crystal & symmetry & case & functional & result \\
\hline
Ba2Ni5Ge4 & C2/m & (001) surface, ending in Ba over Ge & r2SCAN meta-GGA & Ba surface-atom displacement along the outward normal, referenced to the slab center -0.13 Å \\
tetragonal Nb3P & I-4 & (110) surface, terminated by Nb over Nb, Nb and P & r2SCAN meta-GGA & Nb surface-atom displacement along the outward normal, referenced to the slab center -0.21 Å \\
rhombohedral MgIn2Se2S2 & R-3m & (0001) surface, terminated by Se over In & r2SCAN+rVV10 & Se surface-atom displacement along the outward normal, referenced to the slab center 0.00 Å \\
monoclinic Ba4Si3Br2 & P2_1/c & (100) surface, terminated by Br over Br & r2SCAN+rVV10 & Br surface-atom displacement along the outward normal, referenced to the slab center -0.43 Å \\
orthorhombic NbV2B4 & Immm & (011) surface, terminated by B over B and V & r2SCAN meta-GGA & B surface-atom displacement along the outward normal, referenced to the slab center -0.13 Å \\
trigonal Cs2CeCl6 & P-3m1 & (01-11) surface, terminated by 2 Cl over Cl & r2SCAN+rVV10 & Cl surface-atom displacement along the outward normal, referenced to the slab center -0.02 Å \\
triclinic C17H9Cl2NO3Pb & P-1 & (100) surface, terminated by Cl over H & r2SCAN+rVV10 & Cl surface-atom displacement along the outward normal, referenced to the slab center -0.68 Å \\
NdZnAsO & P4/nmm & (101) surface, ending in As over ZnO & r2SCAN meta-GGA & As surface-atom displacement along the outward normal, referenced to the slab center 0.04 Å \\
tetragonal Ca5InAl2 & I4/mcm & (101) surface, terminated by half a layer of Ca over Ca and Al & r2SCAN meta-GGA & Ca surface-atom displacement along the outward normal, referenced to the slab center -0.21 Å \\
BaSn & Cmcm & (010) surface, ending in Ba over Sn & r2SCAN meta-GGA & Ba surface-atom displacement along the outward normal, referenced to the slab center -0.06 Å \\
CaCO3 & P-1 & (-111) surface, ending in 2 O over O & r2SCAN meta-GGA & O surface-atom displacement along the outward normal, referenced to the slab center -0.07 Å \\
δ-NiIn & Pm-3m & (100) surface, terminated by half a layer of In over Ni & r2SCAN meta-GGA & In surface-atom displacement along the outward normal, referenced to the slab center -0.17 Å \\
rhombohedral MgSn(BO3)2 & R-3 & (10-14) surface, terminated by 2 O over MgSnB2O2 & r2SCAN meta-GGA & O surface-atom displacement along the outward normal, referenced to the slab center -0.01 Å \\
beta-Zr & - & (100) surface, terminated by Zr over Zr & r2SCAN meta-GGA & Zr surface-atom displacement along the outward normal, referenced to the slab center -0.11 Å \\
orthorhombic LaAgAs2 & Pbcm & (100) surface, terminated by LaAs over Ag & r2SCAN meta-GGA & As surface-atom displacement along the outward normal, referenced to the slab center -0.14 Å; La surface-atom displacement along the outward normal, referenced to the slab center -0.35 Å \\
TiCrAl6 & P4/mmm & (112) surface, ending in TiCrAl6 over TiCrAl6 & r2SCAN meta-GGA & Ti surface-atom displacement along the outward normal, referenced to the slab center -0.07 Å; Cr surface-atom displacement along the outward normal, referenced to the slab center -0.03 Å \\
tetragonal SrMgAsF & P4/nmm & (101) surface, terminated by As over MgF & r2SCAN meta-GGA & As surface-atom displacement along the outward normal, referenced to the slab center 0.05 Å \\
monoclinic HfS2 & P2_1/m & (001) surface, terminated by S over Hf & r2SCAN meta-GGA & S surface-atom displacement along the outward normal, referenced to the slab center 0.16 Å \\
Cu2HgO4 & I41/amd & (001) surface, ending in half a plane of Hg over 2 O & r2SCAN meta-GGA & Hg surface-atom displacement along the outward normal, referenced to the slab center -0.61 Å \\
alpha-Ba2ZrF8 & - & (011) surface, terminated by F over Ba, F, F and 2 F & r2SCAN meta-GGA & F surface-atom displacement along the outward normal, referenced to the slab center -0.23 Å \\
tetragonal Cu2MgGeSe4 & I-42m & (101) surface, terminated by half a layer of Mg over Se & r2SCAN meta-GGA & Mg surface-atom displacement along the outward normal, referenced to the slab center -1.68 Å \\
pyrite IrO2 & - & (111) surface, terminated by 3 O over O & r2SCAN meta-GGA & O surface-atom displacement along the outward normal, referenced to the slab center -0.05 Å \\
orthorhombic Cu3SnF8 & C222 & (110) surface, terminated by half a layer of Cu over F & r2SCAN meta-GGA & Cu surface-atom displacement along the outward normal, referenced to the slab center -1.08 Å \\
tetragonal HgBeTe2 & I-42d & (101) surface, terminated by half a layer of Te over Hg & r2SCAN+rVV10 & Te surface-atom displacement along the outward normal, referenced to the slab center 0.02 Å \\
hexagonal Mn3Sn2Ge & P6/mmm & (10-10) surface, terminated by half a layer of MnGe over Sn & r2SCAN meta-GGA & Mn surface-atom displacement along the outward normal, referenced to the slab center 0.14 Å; Ge surface-atom displacement along the outward normal, referenced to the slab center -0.08 Å \\
tetragonal RbGdTe4 & P4/nbm & (101) surface, terminated by Te over Te and RbGd & r2SCAN+rVV10 & Te surface-atom displacement along the outward normal, referenced to the slab center -0.16 Å \\
tetragonal CaB2C2 & I4/mcm & (103) surface, terminated by BC over Ca & r2SCAN meta-GGA & C surface-atom displacement along the outward normal, referenced to the slab center -0.20 Å; B surface-atom displacement along the outward normal, referenced to the slab center -0.13 Å \\
rhombohedral TlSbTe2 & R-3m & (10-11) surface, terminated by half a layer of Tl over Te & r2SCAN+rVV10 & Tl surface-atom displacement along the outward normal, referenced to the slab center -0.17 Å \\
orthorhombic Pt3V2S8 & Pbam & (100) surface, terminated by S over Pt, S, S, V and S & r2SCAN meta-GGA & S surface-atom displacement along the outward normal, referenced to the slab center 0.00 Å \\
rhombohedral Sr3GaRhO6 & R-3c & (10-11) surface, terminated by half a layer of Rh over O & r2SCAN meta-GGA & Rh surface-atom displacement along the outward normal, referenced to the slab center -0.08 Å \\
Ba2Sr3Sb4 & P21/c & (100) surface, ending in Sb over Ba & r2SCAN+rVV10 & Sb surface-atom displacement along the outward normal, referenced to the slab center -0.12 Å \\
Zr5Pb3O & P63/mcm & (10-10) surface, ending in Pb over Zr & r2SCAN meta-GGA & Pb surface-atom displacement along the outward normal, referenced to the slab center 0.13 Å \\